DFT results

formula  space group  case  method  remark  total magnetization of the cell [Bohr magnetons]  largest single-site spin moment (m$_{max}$) [Bohr magnetons]
stannite Cu2CdSnS4  I-42m  neutral Cd vacancy, 32-atom cell  DFT-r2SCAN  doubtful: the moment doesn't fit the electron count, so bands are partly filled on this k-mesh  0.888  0.056
germanium(IV) nitride  I-43d  neutral vacancy on the N sublattice (VN), calculated in a cell of 28 atoms  DFT-r2SCAN  -  1  0.086
SnGe2Si3N8  Pm  In substituting for Si (site 3 of 3), 11.1% In  DFT (LDA)  doubtful: the moment doesn't fit the electron count, so bands are partly filled on this k-mesh  0.514  0.137
willemite-II trisilicon tetranitride  I-43d  neutral vacancy on the N sublattice (VN), calculated in a cell of 28 atoms  DFT-PBE  -  0.999  0.095
magnesium chromite  I4$_1$/amd  neutral vacancy on the Cr sublattice (VCr), calculated in a cell of 28 atoms  DFT-r2SCAN  -  1.999  2.842
sodium hydride  I4/mmm  neutral H self-interstitial (H$_{i}$), biaxial ε$_∥$ = +0.5% on (001), 32 atoms/cell  r2SCAN+rVV10  -  1  0.103
trigonal elemental selenium  P3$_2$21  neutral interstitial H atom (H$_{i}$), calculated in a cell of 27 atoms  PBE0  doubtful  0.000  0.000
GeSiS$_4$  I-4  Cl dopant on a S site (ClS), substituted fraction x = 1/20  DFT (LDA)  -  1  0.391
Ge$_3$Si$_3$N$_8$  Pm  neutral vacancy on the Ge sublattice (VGe) (site 1 of 3), calculated in a cell of 28 atoms  DFT-PBE  -  3.999  0.676
AlScY$_2$O$_6$  R3  neutral vacancy on the Y sublattice (VY) (site 2 of 2), calculated in a cell of 40 atoms  DFT-PBEsol  -  2.998  0.305
silicon dioxide  P1  neutral interstitial H atom (H$_{i}$), calculated in a cell of 24 atoms  DFT-r2SCAN  -  1  0.380
GeSi$_2$O$_6$  C2  Bi dopant on a Ge site (BiGe), substituted fraction x = 1/4  DFT-PBEsol  -  1  0.141
ScY$_3$O$_6$  P3m1  Cl dopant on an O site (ClO) (next to 4 Y), substituted fraction x = 1/18  DFT-PBEsol  -  1  0.051
LN-type zinc metatitanate  -  Al dopant on a Zn site (AlZn), doped with 12.5% aluminum  PBE+rVV10L  -  0.999  0.207
rhombohedral LaOF  R-3m  neutral Cu interstitial, 24-atom cell  PBE+D3  -  1  0.214
NbTaY$_2$O$_8$  C2  neutral vacancy on the Y sublattice (VY) (site 1 of 2), calculated in a cell of 24 atoms  DFT-r2SCAN  -  3  0.568
W3MoSe4Te4  Cm  Sb substituting for Te (site 1 of 4), 12.5% Sb  PBE+D3(BJ)  doubtful: the moment doesn't fit the electron count, so bands are partly filled on this k-mesh  0.626  0.089
O3-ScNaO$_2$  R-3m  Mg dopant on a Sc site (MgSc), substituted fraction x = 1/7  DFT (LDA)  doubtful  0.382  0.027
Al$_2$NP  Cm  Ge dopant on a P site (GeP), at a (10-10) biaxial strain of -2.25% (ordered structure's axes), site fraction 1/8  PBE+D3(BJ)  doubtful  0.475  0.179
Al$_2$BAs$_3$  P3m1  neutral vacancy on the Al sublattice (VAl) (site 1 of 2), calculated in a cell of 24 atoms  DFT-PBEsol  doubtful  0.172  0.018
Bi$_3$SbSe$_3$Te$_3$  -  neutral vacancy on the Te sublattice (VTe) (next to 5 Bi and 1 Sb) in a sheet, calculated in a cell of 20 atoms  DFT-PBEsol  doubtful  0.214  0.036
4H-zinc(II) sulfide  P6$_3$mc  In dopant on a Zn site (InZn) (site 1 of 2), substituted fraction x = 1/16  DFT-PBEsol  doubtful: the moment doesn't fit the electron count, so bands are partly filled on this k-mesh  0.669  0.166
AlGaN$_2$  P3m1  neutral vacancy on the Ga sublattice (VGa) (site 2 of 2), calculated in a cell of 32 atoms  DFT-PBE  doubtful: the moment doesn't fit the electron count, so bands are partly filled on this k-mesh  1.723  0.395
Zn2PI  R3m  Ge substituting for P, 1 in 7  DFT-HSE06  doubtful: a missing or small moment may come from starting with too little spin, or none  0.000  0.000